When an O atom (neighbours Zn at 1.90 Å (which has 5 O), In at 2.02 Å (5 O), In at 2.14 Å (6 O)) in amorphous In-Ga-Zn oxide (In:Ga:Zn = 5:1:3) (defect-free, quenched sample 4, 1 eV broadening, energy scale calibrated to ZnO's measured peak) is calculated with LAK with a full core hole on r²SCAN geometries (remark: such values missed their lab check; a learned potential made the glass), the O K-edge absorption onset at a cross section of 0.25 Mb is 530.92 eV, the center of mass of the O K-edge XAS spectrum between 528 and 548 eV is 538.65 eV, the O K-edge NEXAFS peak position (1st of 4) is 532.2 eV, the position of the 2nd of 4 oxygen K-edge absorption peaks is 534.3 eV, the photon energy at the 3rd of 4 O K-edge absorption maxima is 537.0 eV and the 4th peak energy in O K-XANES (of 4 peaks) is 545.1 eV. When an O atom (bonded to 2 In and 2 Zn; 3.12 Å from the defect) at an O vacancy (charge +2; the missing O was bonded to 1 In, 1 Ga and 1 Zn; nearest metals Zn at 2.2 Å, Ga at 3.0 Å, Zn at 3.4 Å, In at 3.4 Å and Zn at 3.4 Å) in low-density non-crystalline InGaZnO4 (mass density 5.24 g/cm³) is calculated with LAK on r²SCAN geometries (remark: such values missed their lab check; a learned potential made the glass; the structure isn't a minimum in HSE06; includes a lasting rearrangement of the glass), the ¹⁷O C_Q is -3.24 MHz. When the Σ3 CSL asymmetric tilt boundary in bcc Ta (GB planes (774) and (558), rotation axis [1-10]) is calculated with LAK + Landauer transport (remark: the same calculation in r2SCAN missed its lab check; may depend on the cell's size), the AR is 1.22 fΩ m², the mean electron reflection probability is 66.6 % and the G/A (Landauer) is 0.5461 ×10¹⁵ S/m². When the etch step *RuO + *Cl → RuOCl(g) (the Ru is an adatom, and takes Cl from the terrace) on Ru(0001) with 6.0 Cl/nm² on the terrace (1.01 nm² cell) is calculated with RPBE//r²SCAN+rVV10 (remark: not checked against measurements; other bonds change too), the activation energy from the initial state is -0.01 eV. We ran HSE06-D3(BJ)//r²SCAN+rVV10 on the reaction Sn* + Hacac(g) → Sn(acac)* + H* (on O) at a top Sn atom (originally bonded to 5 O) on bare rutile SnO2(110) (1.29 nm² cell) (remark: not checked against measurements; sensitive to the slab's thickness) and found that its reaction energy of the ligand's uptake is -3.16 eV. We ran optB88-vdW//rev-vdW-DF2 on CH3NC(CH3)NCH2(ads) on Rh(111) (remark: the same calculation in rev-vdW-DF2 missed its lab check on binding energies) and found that its harmonic free energy of adsorption at 10 Pa and 200 °C is -1.52 eV, its harmonic free energy of adsorption at 10 Pa and 300 °C is -1.22 eV and its harmonic free energy of adsorption at 10 Pa and 400 °C is -0.93 eV. We ran rev-vdW-DF2 on TiBr adsorbed on the Si-terminated C54 TiSi2(111) surface and found that its total net Bader charge summed over the adsorbate atoms is 0.69 e, its work function shift on adsorption at 1 adsorbate per 1.36 nm² is 0.35 eV and its highest harmonic wavenumber of the adsorbate is 347 cm^-1. We ran hybrid DFT (HSE06) on monoclinic HfO2 (P21/c) alloyed with Ti at 37.5% of the metal sites (stress-free, one quasi-random Hf20Ti12O64 cell) (remark: not checked against measurements) and found that its pseudocubic lattice parameter, shortest axis is 5.018 Å, its intermediate pseudocubic lattice constant is 5.048 Å and its longest pseudocubic axis is 5.254 Å. We ran ωB97M-V/C-PCM//B3LYP-D4 with no outer waters on the formation of [Ga(SO3)(H2O)5]⁺ and H2O from [Ga(H2O)6]³⁺ and SO3²⁻ in aqueous solution (ligand, in any protonation state: sulfite) (remark: the same calculation in ωB97M-V/SMD missed its lab check) and found that its log10 of the stability constant at 25 °C is 40.1. When a ferroelectric o-phase (Pca21) HfO2 (001) layer between two grounded Al (111) contacts (8 cation planes thick, fcc Al strained to fit the film, abrupt single-domain model, polarization counted from cubic fluorite, planes counted from the interface that the polarization points away from) is calculated with r²SCAN+rVV10 (remark: not checked against measurements; the electrode is strained by up to 7.3%), the polar cation–anion off-centring along the film normal in cation layer 2 is 0.29 Å, the polar cation–anion off-centring along the film normal in cation layer 3 is 0.30 Å, the polar cation–anion off-centring along the film normal in cation layer 4 is 0.30 Å, the polar cation–anion off-centring along the film normal in cation layer 5 is 0.30 Å, the polar cation–anion off-centring along the film normal in cation layer 6 is 0.30 Å and the polar cation–anion off-centring along the film normal in cation layer 7 is 0.31 Å. We ran HSE06-D3(BJ)//r²SCAN+rVV10 on MoCl5 adsorbed on a full inhibitor layer of 2,2,6,6-tetramethyl-3,5-heptanedione (enol) (bound by Hthd + OH* → C11H19O2* + H2O; 1.4 per nm²), less one molecule per cell, on amorphous SiO2 with 4.1 OH/nm² (1.45 nm² cell) (remark: not checked against measurements; one patch of a glass that a learned potential made; the slab has a lower form) and found that its adsorption energy for molecular (undissociated) adsorption, negative if favourable is -1.30 eV. When N on C's site next to interstitial O in 4H-SiC [P63mc] (4H polytype, charge 0, spin 1/2, on the quasi-cubic site of C, about Cs symmetry, nucleus: C with 4 Si at 1.85 to 1.88 Å, 1.85 Å from the atom with the most spin, mean of 2 alike) is calculated with r²SCAN on HSE06 geometries (remark: this charge is never the stable one; in a test radical the isotropic part was over 25% off the all-electron value), the carbon-13 contact hyperfine coupling is 33.4 MHz and the dipolar ¹³C hyperfine coupling constant T (A∥ = a_iso + 2T) is 2.63 MHz. When the bcc Mo Σ3 (112)[1-10] coherent twin boundary with Ta at the boundary (substituting for Mo, 8.22 solute atoms per nm²) is calculated with LAK + Landauer transport (remark: the same calculation in r2SCAN missed its lab check on pure metals' clean boundaries; the solute hardly binds there; the solute's site lies off the boundary plane; may not be converged), the segregation-induced change in GB specific resistance is 0.265 fΩ m², the AR is 0.941 fΩ m², the mean electron reflection probability is 52.0 % and the G/A (Landauer) is 0.5527 ×10¹⁵ S/m². When Be1 Pd2 [I4/mmm] ((111) top surface, current along [1-10], single crystal with fully diffuse surfaces) is calculated with r²SCAN + a Boltzmann size-effect model (remark: not checked against measurements; its bulk resistivity comes from a calculation that missed its lab check), the thin-film resistivity at 295 K and 5 nm thickness is 11.5 μΩ·cm, the thin-film resistivity at 295 K and 10 nm thickness is 7.84 μΩ·cm and the thin-film resistivity at 295 K and 20 nm thickness is 5.65 μΩ·cm. We ran hybrid DFT (HSE06) on Al on Si's site next to Ga on Si's site in diamond cubic Si [Fd-3m] (charge -1, spin 1/2, about C3v symmetry, nucleus: Si with 4 Si at 2.35 to 2.36 Å, 7.85 Å from the atom with the most spin, mean of 3 alike) (remark: the isotropic part lacks core polarization) and found that its ²⁹Si A-tensor principal component of least magnitude is -4.27 MHz, its median-magnitude eigenvalue of A(²⁹Si) is -4.48 MHz and its ²⁹Si A-tensor eigenvalue of greatest magnitude is -8.29 MHz. When an H atom (of a hydroxyl; nearest O at 0.978 and 1.85 Å; its O has Zn at 1.94 Å (which has 4 O), Ga at 1.96 Å (5 O), Zn at 2.23 Å (5 O)) at interstitial H (charge +1; as a hydroxyl; nearest metals Ga at 2.3 Å, Zn at 2.4 Å, Ga at 2.5 Å, Zn at 2.7 Å and Ga at 2.9 Å) in a-InGaZnO (In:Ga:Zn = 1:2:1) is calculated with LAK on r²SCAN geometries (remark: such values missed their lab check, which had only other elements; a learned potential made the glass), the ²H quadrupole coupling constant C_Q is 0.256 MHz and the quadrupolar asymmetry is 0.06. We ran r²SCAN+rVV10 on a slab model of the antipolar orthorhombic Pbca ZrO2 (100) surface (free-standing, 6 cation layers) (indexed on a 10.1 × 5.3 × 5.1 Å cell, at -3% biaxial strain, bare) (remark: not checked against measurements) and found that its average Bader charge per cation in cation layer 1 from each surface, both sides averaged is 2.60 e, its average Bader charge per cation in cation layer 2 from each surface, both sides averaged is 2.66 e and its average Bader charge per cation in cation layer 3 from each surface, both sides averaged is 2.68 e. When a surface Ru atom (bonded to 6 Al and 4 Ru, and to C and O of the adsorbate; 0.1 Å above the adsorbate-free surface's top heavy atom; one of 3 alike) beside intact adsorbed tricarbonyl(2,3-dimethylbutadiene)ruthenium on clean RuAl(110) (coverage 1.00 per nm²) is calculated with r²SCAN ΔSCF on r²SCAN+rVV10 geometries (remark: its lab check passed, but had no case like this; at best metastable, as a reacted form is lower), the Ru 3d5/2 binding energy shift relative to the substrate peak is 0.27 eV, the initial-state contribution to the Ru 3d5/2 core-level shift relative to the substrate peak is 0.33 eV and the relaxation contribution to the Ru 3d5/2 chemical shift with respect to the substrate peak is -0.06 eV. We ran rev-vdW-DF2 on cyclo[CH2CH2CHCHCH] adsorbed on Al/Ir-terminated IrAl(110) (remark: this method missed its lab check) and found that its formation energy relative to CH4(g) and H2(g) is 3.93 eV. When AlN (wurtzite, overall cation-site occupancy: Mg 25%, Zr 25%, dopants in full columns along c) (stress-free, Al24Mg12Zr12N48 cell) is calculated with r²SCAN+rVV10, the mean Born effective charge of Al, ⊥ c is 2.65 e, the mean c-axis Born effective charge of Al is 2.71 e, the mean Born effective charge of Mg, ⊥ c is 1.90 e, the mean c-axis Born effective charge of Mg is 2.18 e, the mean Born effective charge of Zr, ⊥ c is 3.76 e and the mean c-axis Born effective charge of Zr is 4.40 e. We ran optB88-vdW//rev-vdW-DF2 on the reaction Co(iPr-amd)2* + H* → Co(iPr-amd)* + HiPr-amd* on Si-terminated CoSi2(111) (HiPr-amd: N,N'-diisopropylacetamidine, iPr-amd: N,N'-diisopropylacetamidinate) (remark: the same calculation in rev-vdW-DF2 missed its lab check; the path may rise further; the barrier may be far too high, as the path may not begin at the reactant's lowest pose; only an estimate, as no saddle converged) and found that its activation energy relative to the separately adsorbed reactants is 1.28 eV. We ran r²SCAN-D4//ωB97X-D3(BJ) on the gas-phase dissociative ionization e⁻ + ZnMe(nBu) → ZnMe⁺ + nBu + 2 e⁻ (remark: not checked against measurements) and found that its 0 K thermochemical threshold energy is 10.14 eV. We ran ωB97M-V//ωB97X-D3(BJ) on the gas-phase dissociation MoF3(NH2)⁺ → MoF3 + NH2⁺ (remark: not checked against measurements) and found that its ΔE of dissociation at 0 K is 5.75 eV. We ran DFT-PBEsol on C5 Cl2 La4 [C2/m] (r2SCAN structure, axes b < c < a) and found that its constant-mean-free-path ρλ (harmonic mean over the three principal axes) is 29.2 ×10⁻¹⁶ Ω m². When single V atom on freestanding pristine monolayer HfS2 in the 1T phase (where it lands) is calculated with r²SCAN+rVV10 (remark: the spin state depends on the k-mesh), the Hirshfeld magnetic moment of V is 2.08 μ_B and the net spin moment is 1 μ_B. When HF adsorbate on the Ti-terminated face of bare TiN(111) (coverage 1.08 per nm², intact) is calculated with RPBE (remark: the same calculation in r2SCAN+rVV10 missed its lab check; the slab's magnetism is unchecked; at best metastable, as a reacted form is lower in r2SCAN+rVV10), the electronic adsorption energy ΔE_ads, exothermic negative is -0.23 eV. When a single Ru-for-Si substitution 3.0 Å under the mixed Co–Si termination of CoSi(100) is calculated with RPBE on rescaled rev-vdW-DF2 geometries (remark: the same calculation in rev-vdW-DF2 missed its lab check on pure metals), the E_seg (vs. equivalent site 4.4 Å deep, negative when this site is preferred) is -0.08 eV. We ran r²SCAN with semicore states on an In atom (bonded to 6 O at 2.08 to 2.30 Å) in a-InGaZnO (In:Ga:Zn = 3:1:1) (defect-free, quenched sample 3) (remark: such values missed their lab check, which had only other elements; a learned potential made the glass) and found that its C_Q (e²qQ/h) of ¹¹⁵In is -187 MHz. When the reaction SiH3I* → SiH2I* + H* on Si-terminated IrSi(011) (axes b < a < c) is calculated with harmonic transition-state theory on optB88-vdW//rev-vdW-DF2 (remark: the same calculation in rev-vdW-DF2 missed its lab check on barriers; the saddle has no imaginary mode on a rigid slab; it probably has a faster way to split; the saddle is mainly another motion than the bond's breaking), the log10 of the forward rate constant in s⁻¹ at 200 °C is 12.1, the log10 of the forward rate constant in s⁻¹ at 300 °C is 12.2, the log10 of the forward rate constant in s⁻¹ at 400 °C is 12.2, the base-10 logarithm of the per-site reverse rate constant in s⁻¹ at 300 °C and unit coverages is 0.1 and the log10 of the reactive sticking probability at 300 °C is 0.0. When a recoil event initiated on the arsenic sublattice of gallium monoarsenide [F-43m] (bonded to 4 Ga, 144-atom cell at 0 K, kicked along [-0.08 -1 -0.75], 33° from pointing at a bonded neighbour, on a line that passes 0.6 Å from the As atom 4.0 Å ahead, one trajectory after a recoil of 24.8 eV) is calculated with r²SCAN molecular dynamics, the excess potential energy over the defect-free crystal at t = 5.55 fs is 1.23 eV, the excess potential energy over the defect-free crystal at t = 8.46 fs is 2.95 eV, the excess potential energy over the defect-free crystal at t = 13.12 fs is 6.52 eV, the excess potential energy over the defect-free crystal at t = 18.35 fs is 7.63 eV, the excess potential energy over the defect-free crystal at t = 27.89 fs is 5.86 eV and the excess potential energy over the defect-free crystal at t = 40.5 fs is 10.12 eV. When the CH2CH* ⟶ CH2C* + H* dissociation on the mixed Ru/Si-terminated (110) facet of RuSi (CsCl type) is calculated with harmonic transition-state theory on rev-vdW-DF2 (remark: this method missed its lab check on barriers), the log10 of the forward rate constant in s⁻¹ at 200 °C is 11.3, the log10 of the forward rate constant in s⁻¹ at 300 °C is 11.6, the log10 of the forward rate constant in s⁻¹ at 400 °C is 11.9 and the base-10 logarithm of the per-site reverse rate constant in s⁻¹ at 300 °C and unit coverages is 10.8. We ran rev-vdW-DF2//r²SCAN+rVV10 on the reaction O-H* + Ir(acac)3 → O-Ir(acac)2* + Hacac (first ligand exchange) on hydroxylated α-Al2O3(0001) surface (15.3 bridging OH nm⁻²) (1.37 nm² cell) (remark: not checked against measurements; a structure isn't fully relaxed) and found that its ΔE_ads before reaction (negative if bound) is -0.75 eV, its energy of the separated products relative to the separated reactants is 1.86 eV, its energy of reaction from isolated reactants to isolated products, at the best site identified is 0.96 eV and its reaction energy from separated reactants to adsorbed products, before desorption is 0.48 eV.